Calculated properties

## Na₂O₂·8H₂O [C2/c, monoclinic], (100) facet, H-terminated, with O beneath
r²SCAN+rVV10 results
directionally averaged tensile surface stress: 0.1 N/m